First-principles data

LDA on r²SCAN+rVV10 geometries predicts that a free-standing (110) slab of polar orthorhombic (Pca21) HfO2 with 8 cation layers (c-axis polarization, 2 H2O added to each side of the slab, in-plane cell area 36 Å²) (remark: not checked against measurements) has a ΔE vs. bulk m-phase (P21/c) and free H2O at 0 K of 42.1 meV per cation and a parent-crystal ΔE vs. bulk monoclinic (P21/c) of 48.6 meV per cation. HSE06 on r²SCAN+rVV10 geometries predicts that a free-standing (110) film of 6 cation layers cut from tetragonal (P42/nmc) Hf0.5Zr0.5O2 (indexed on a 3.6 × 3.6 × 5.2 Å cell, Hf and Zr in alternate planes, with 3 H2O taken up on each face per 26 Å² cell) (remark: not checked against measurements) has a ΔE vs. bulk m-phase (P21/c) and free H2O at 0 K of 19.8 meV per cation and a parent-crystal ΔE vs. bulk monoclinic (P21/c) of 124.8 meV per cation. r²SCAN+rVV10 predicts that a freestanding ZrO2 membrane with (011) faces and 8 cation layers, derived from the antipolar orthorhombic Pbca polymorph (indexed with a = 10.1 Å, b = 5.3 Å, c = 5.1 Å, coverage of 6 H2O per 74 Å² on each surface) (remark: not checked against measurements) has a ΔE vs. bulk m-phase (P21/c) and free H2O at 0 K of -8.6 meV per cation and a parent-crystal ΔE vs. bulk monoclinic (P21/c) of 21.0 meV per cation.